Computed values

product complex of the gas-phase ligand exchange Ni(tmeda)Cl2 + SiH2I2 → Ni(tmeda)ClI + SiH2ClI, triplet; tmeda: tetramethylethylenediamine by PW6B95-D3(BJ)//ωB97X-D3(BJ) (remark: not checked against measurements) -> enthalpy at 298 K relative to the separated reactants -58.4 kJ/mol
intermediate of the gas-phase silylation Pt(CH3)2(cod) + Si2Cl6 → Pt(SiCl3)(CH3)(cod) + SiCl3CH3, singlet, whose only reacting bonds are the old Pt-C and the new Pt-Si; cod: 1,5-cyclooctadiene by r2SCAN-D4//ωB97X-D3(BJ) (remark: not checked against measurements) -> enthalpy at 298 K relative to the separated reactants -49.7 kJ/mol
product complex of the gas-phase ligand exchange GaF3 + Al(N(CH3)2)3 → Ga(N(CH3)2)F2 + Al(N(CH3)2)2F, in the singlet electronic state by r2SCAN-D4//ωB97X-D3(BJ) (remark: not checked against measurements) -> enthalpy at 298 K relative to the separated reactants -343.3 kJ/mol
an intermediate of the gas-phase reaction Hf(CH3O)3Cp + Si(OH)3(Si(OH)3) → Hf(Si(OH)3)(CH3O)2Cp + Si(OH)3(OCH3), singlet, whose only reacting bonds are the old Hf-O and the new Si-O; second reactant: a molecular model of an oxygen vacancy, which is an Si-Si bond; surface modeled: silica by r2SCAN-D4//ωB97X-D3(BJ) (remark: not checked against measurements) -> enthalpy at 298 K relative to the separated reactants -33.7 kJ/mol
reactant complex of the gas-phase protolysis W((CH3)3CN)2(N(CH3)2)2 + N2H4 → W((CH3)3CN)2(N(CH3)2)(NH2NH) + HN(CH3)2, in the singlet electronic state by r2SCAN-D4//ωB97X-D3(BJ) (remark: not checked against measurements) -> enthalpy at 298 K relative to the separated reactants -23.9 kJ/mol
the reactant complex of the gas-phase protolysis Ru(OH)F4 + H2O → Ru(OH)2F3 + HF, quartet by r2SCAN-D4//ωB97X-D3(BJ) (remark: not checked against measurements) -> enthalpy at 298 K relative to the separated reactants -120.2 kJ/mol
product complex of the gas-phase reaction Hf(CH3)2Cp2 + HOSiH2OSiH2OH → Hf(OSiH2OSiH2OH)(CH3)2Cp + CpH, singlet; path: direct proton transfer from the second OH; second reactant: a molecular model of a pair of neighbouring silanols; surface modeled: silica by PBE0-D3(BJ)//ωB97X-D3(BJ) (remark: not checked against measurements) -> enthalpy at 298 K relative to the separated reactants -42.8 kJ/mol
product complex for the gas-phase protonolysis reaction SiF2(NH2)2 + NH3 → SiF(NH2)3 + HF, in the singlet electronic state by ωB97M-V//ωB97X-D3(BJ) (remark: not checked against measurements) -> enthalpy at 298 K relative to the separated reactants 46.5 kJ/mol
product complex of the gas-phase protolysis Hf(N(CH3)2)4 + HCOOH → Hf(N(CH3)2)3(HCOO) + HN(CH3)2, in the singlet electronic state by ωB97M-V//ωB97X-D3(BJ) (remark: not checked against measurements) -> enthalpy at 298 K relative to the separated reactants -192.9 kJ/mol
the product complex of the gas-phase ligand exchange InF3 + Al(N(CH3)2)3 → In(N(CH3)2)F2 + Al(N(CH3)2)2F, singlet by r2SCAN-D4//ωB97X-D3(BJ) (remark: not checked against measurements) -> enthalpy at 298 K relative to the separated reactants -325.2 kJ/mol
reactant complex of the gas-phase reaction Mo(MeCp)(CO)(NO) + Si(OH)(CH3)(OSiH3)2 → MoH(OSi(CH3)(OSiH3)2)(MeCp)(CO)(NO), singlet; second reactant: a molecular model of a silanol beside a methyl; surface modeled: a low-k organosilicate by r2SCAN-D4//ωB97X-D3(BJ) (remark: not checked against measurements) -> enthalpy at 298 K relative to the separated reactants -174.8 kJ/mol
intermediate in the gas-phase ligand metathesis InF3 + SiH2I2 → InF2I + SiH2FI, on the singlet surface but off the reaction path, with the old bonds as well as the new by PBE0-D3(BJ)//ωB97X-D3(BJ) (remark: not checked against measurements) -> enthalpy at 298 K relative to the separated reactants -73.1 kJ/mol